DFT results

* ternary skutterudite Co2Ge3Te3: r²SCAN formation energy per atom -0.1 eV per atom
* Ni2SbTe2 in P63/mmc: r2SCAN+rVV10 formation energy per atom -0.3 eV per atom
* Ag2CdGeSe4 in I-4: r²SCAN formation energy per atom -0.4 eV per atom
* Be3PdTe4 in P-4m2: r2SCAN+rVV10 formation energy per atom -0.4 eV per atom
* CaCrP2O7 in P21/c: r2SCAN+U formation energy per atom -2.7 eV per atom
* CaZr2N3 in P-3m1: r²SCAN formation energy per atom -1.8 eV per atom
* MgZn2-type NdOs2: r²SCAN formation energy per atom -0.1 eV per atom
* TiGeVO6 in P-421m: r2SCAN+U formation energy per atom -2.5 eV per atom
* nickel beryllide (NiBe) in Pm-3m: r²SCAN formation energy per atom -0.5 eV per atom
* AlSi4C4N in Cmc21: r²SCAN formation energy per atom -0.5 eV per atom
* ordered Mg0.375Cd0.625Se2 in R-3: r2SCAN+rVV10 formation energy per atom -0.7 eV per atom
* B6As in R-3m: r2SCAN+rVV10 formation energy per atom -0.2 eV per atom
* SrRu2H6 in Fd-3m: HSE formation energy per atom -0.4 eV per atom
* Ti2NbAg4Au2In in P4/mmm: r²SCAN formation energy per atom -0.2 eV per atom
* NiRhIn2 in Fm-3m: GGA-PBEsol formation energy per atom -0.2 eV per atom
* Li3Se4 in P-1: r2SCAN+rVV10 formation energy per atom -0.8 eV per atom